Computed values

We ran r2SCAN on OsAl₂ (No. 139) (+1.6% biaxial strain in the (001) plane, other dimensions held) and found that its energy relative to the unstrained cell is 10.38 meV/atom and its mean in-plane stress, positive in tension is 7.240 GPa. We ran SevenNet-l3i5 (machine-learned potential) on Ti₃NbN₄ (No. 123) (+2.4% uniaxial strain along [110]) and found that its energy relative to the unstrained cell is 6.845 meV/atom and its uniaxial stress, positive in tension is 8.837 GPa. We ran PBE+D3(BJ) on trigonal Se (No. 154) (+3% uniaxial strain along [11-20], other dimensions held) and found that its energy relative to the unstrained cell is 1.936 meV/atom and its uniaxial stress, positive in tension is 0.878 GPa. When tetragonal perovskite BaTiO₃ (-2.4% biaxial strain in the (001) plane) is calculated with rigid-ion Morse (force field) (remark: doubtful: it relaxed to a cell whose proportions differ from the given one's by over 8%), the energy relative to the unstrained cell is 10.44 meV/atom and the mean in-plane stress, positive in tension is -5.639 GPa. We ran PET-OMat-S+D3(BJ) (machine-learned potential) on ordered ZnSe₀.₂Te₀.₈ (No. 44) (+2.25% biaxial strain in the (001) plane, other dimensions held) and found that its energy relative to the unstrained cell is 8.894 meV/atom and its mean in-plane stress, positive in tension is 2.216 GPa. When ordered Cd₀.₅Hg₀.₅Te (No. 123) (+1.5% uniaxial strain along [001]) is calculated with PET-OMat-S (machine-learned potential), the energy relative to the unstrained cell is 1.259 meV/atom and the uniaxial stress, positive in tension is 0.904 GPa. When ordered Hg₀.₅Zn₀.₅Te (No. 160) (+1.2% biaxial strain in the (0001) plane) is calculated with PBEsol, the energy relative to the unstrained cell is 2.132 meV/atom and the mean in-plane stress, positive in tension is 0.951 GPa. When 2H-Ag (-0.5% uniaxial strain along [0001]) is calculated with EAM (force field), the energy relative to the unstrained cell is 0.189 meV/atom and the uniaxial stress, positive in tension is -0.705 GPa. When ordered Si₀.₅Ge₀.₂₅Sn₀.₂₅ (No. 115) (-1% biaxial strain in the (110) plane) is calculated with GFN1-xTB (tight binding), the energy relative to the unstrained cell is 1.503 meV/atom and the mean in-plane stress, positive in tension is -0.994 GPa. When AlB2-type ZrB₂ (+1.2% uniaxial strain along [11-20]) is calculated with PET-OMat-S (machine-learned potential), the energy relative to the unstrained cell is 2.166 meV/atom and the uniaxial stress, positive in tension is 5.568 GPa. When ordered Hf₀.₅Ti₀.₅N (No. 123) (+2% biaxial strain in the (001) plane, other dimensions held) is calculated with PBEsol (remark: doubtful), the energy relative to the unstrained cell is 17.13 meV/atom. We ran Tersoff (force field) on ordered Si₀.₅Ge₀.₅ (No. 164) (-1.2% biaxial strain in the (0001) plane) and found that its energy relative to the unstrained cell is 3.905 meV/atom and its mean in-plane stress, positive in tension is -2.489 GPa. When a sheet of Sb2S3 (+1.2% uniaxial strain along a shortest lattice vector) is calculated with PET-MAD-S 1.6 (machine-learned potential), the energy relative to the unstrained cell is 0.608 meV/atom and the uniaxial stress, positive in tension is 0.606 N/m. When InGaAl₂N₄ (No. 121) (+6.75% shear strain between [100] and [001]) is calculated with PBE+D3(BJ), the energy relative to the unstrained cell is 22.70 meV/atom and the shear stress is 9.026 GPa. When MgZnSnO₄ (No. 74) (+3% biaxial strain in the (001) plane) is calculated with SevenNet-0 (machine-learned potential), the energy relative to the unstrained cell is 9.448 meV/atom and the mean in-plane stress, positive in tension is 4.013 GPa. When rutile-type RuO₂ (+2.4% biaxial strain in the (001) plane, other dimensions held) is calculated with MACE-MPA-0 (machine-learned potential), the energy relative to the unstrained cell is 17.33 meV/atom and the mean in-plane stress, positive in tension is 10.19 GPa. We ran r2SCAN on ordered Cd₀.₅Zn₀.₅O (No. 160) (+1.5% biaxial strain in the (10-10) plane) and found that its energy relative to the unstrained cell is 2.922 meV/atom and its mean in-plane stress, positive in tension is 2.273 GPa. When Ti₃Mo₅N₈ (No. 25) (-1.5% uniaxial strain along [001]) is calculated with PET-MAD-S 1.6 (machine-learned potential), the energy relative to the unstrained cell is 2.869 meV/atom and the uniaxial stress, positive in tension is -5.965 GPa. When ilmenite-type MnNiO3 (R-3) (+0.8% biaxial strain in the (0001) plane) is calculated with PET-OMat-S (machine-learned potential), the energy relative to the unstrained cell is 1.255 meV/atom and the mean in-plane stress, positive in tension is 2.512 GPa. When TaNbAsP (Imm2) (+1% biaxial strain in the (100) plane, other dimensions held) is calculated with LDA, the energy relative to the unstrained cell is 4.290 meV/atom and the mean in-plane stress, positive in tension is 4.374 GPa. We ran PBEsol+D3(BJ)-ATM on α-quartz SiO₂ (+3% biaxial strain in the (0001) plane) and found that its energy relative to the unstrained cell is 5.594 meV/atom and its mean in-plane stress, positive in tension is 2.275 GPa. We ran LDA on Li₂TaNbO₆ (No. 5) (-0.75% biaxial strain in the (001) plane) and found that its energy relative to the unstrained cell is 1.164 meV/atom and its mean in-plane stress, positive in tension is -2.256 GPa. We ran PET-OMat-S (machine-learned potential) on Li₂PdO₂ (No. 71) (+3% biaxial strain in the (100) plane) and found that its energy relative to the unstrained cell is 8.877 meV/atom and its mean in-plane stress, positive in tension is 4.278 GPa. When NiAs-type CrSb (No. 194) (+2% uniaxial strain along [11-20], other dimensions held) is calculated with PET-OMat-S (machine-learned potential), the energy relative to the unstrained cell is 3.404 meV/atom and the uniaxial stress, positive in tension is 2.555 GPa. When Hf₂SSe₂Te (No. 8) (+2.4% uniaxial strain along [001]) is calculated with PBE+D3(BJ), the energy relative to the unstrained cell is 4.115 meV/atom and the uniaxial stress, positive in tension is 2.329 GPa. When In₃Ga₃As₅Sb (No. 8) (+2.25% uniaxial strain along [010], other dimensions held) is calculated with PET-MAD-S 1.6 (machine-learned potential), the energy relative to the unstrained cell is 4.010 meV/atom and the uniaxial stress, positive in tension is 2.139 GPa. We ran EAM (force field) on ordered W₀.₅Mo₀.₅Al₅ (No. 149) (+2% uniaxial strain along [11-20]) and found that its energy relative to the unstrained cell is 1.240 meV/atom and its uniaxial stress, positive in tension is 1.099 GPa. We ran PBEsol on LaYAl₂O₆ (No. 155) (+1.6% biaxial strain in the (0001) plane) and found that its energy relative to the unstrained cell is 7.439 meV/atom and its mean in-plane stress, positive in tension is 7.068 GPa. When willemite-II Si₃N₄ (+1.5% uniaxial strain along [111]) is calculated with PW91 (remark: doubtful: it includes the strain energy of another functional's geometry), the energy relative to the unstrained cell is 0.905 meV/atom. We ran PBE on a sheet of InBiPBr (+2% biaxial strain in its plane) and found that its energy relative to the unstrained cell is 4.697 meV/atom and its mean in-plane stress, positive in tension is 1.036 N/m. We ran PBE on Zn₂SiO₄ phase II (-0.75% biaxial strain in the (001) plane) and found that its energy relative to the unstrained cell is 0.642 meV/atom and its mean in-plane stress, positive in tension is -1.012 GPa. We ran PBEsol on GeS (No. 160) (+2% uniaxial strain along [0001], other dimensions held) and found that its energy relative to the unstrained cell is 1.111 meV/atom and its uniaxial stress, positive in tension is 1.101 GPa.